DFT results

| formula | symmetry | functional | result |
|---|---|---|---|
| HfRuSb | F-43m, #216 | r²SCAN | mean Bader basin volume (Hf) 15.0 Å³; mean Bader basin volume (Ru) 22.0 Å³; mean Bader basin volume (Sb) 25.0 Å³ |
| Ag2Au8Bi | C2/m, #12 | r²SCAN | mean Bader basin volume (Ag) 17.1 Å³; mean Bader basin volume (Au) 19.6 Å³; mean Bader basin volume (Bi) 22.6 Å³ |
| V2Ni3B2 | Cmmm, #65 | r²SCAN | mean Bader basin volume (V) 8.4 Å³; mean Bader basin volume (Ni) 11.5 Å³; mean Bader basin volume (B) 8.1 Å³ |
| C14H12Cl2N2 | P2_1/c, #14 | r2SCAN+rVV10 | mean Bader basin volume (C) 10.2 Å³; mean Bader basin volume (H) 6.2 Å³; mean Bader basin volume (N) 12.9 Å³; mean Bader basin volume (Cl) 28.6 Å³ |